Simulation summary

According to r2SCAN ΔSCF on r2SCAN+rVV10 geometries, a surface Ti atom (bonded to H and 5 N; 0.1 Å above the adsorbate-free surface's top heavy atom) beside reacted EtCOOH (split into C3H5O2 (on Ti) and H (on Ti)) on bare TiN(100) (coverage 0.86 per nm²) (remark: its lab check passed, but had no case like this; other products may be lower) has a ΔEB(Ti 2p3/2) relative to the substrate line of 0.30 eV, a Ti 2p3/2 XPS shift due to initial-state effects, measured from the substrate's own peak of 0.22 eV and a final-state (screening) contribution to the Ti 2p3/2 binding energy shift from the substrate line of 0.08 eV.